{"compound": "HfZrO4", "space_group": "Pc", "system": "Sc on Hf's site next to interstitial H, polar orthorhombic phase, Hf and Zr in alternate (001) planes, charge -1, spin 1/2, about C1 symmetry, nucleus: O with 2 Hf at 2.11 to 2.27 Å and 2 Zr at 2.14 to 2.23 Å, 2.23 Å from the atom with the most spin", "method": "HSE06", "remark": "this charge is never the stable one", "smallest-magnitude principal value of the ¹⁷O hyperfine tensor [MHz]": -5.40, "oxygen-17 hyperfine interaction tensor eigenvalue with the middle absolute value [MHz]": -6.08, "principal component of A(¹⁷O) with the largest absolute value [MHz]": -23.4, "core spin-polarisation contribution to A_iso(¹⁷O) [MHz]": 3.79}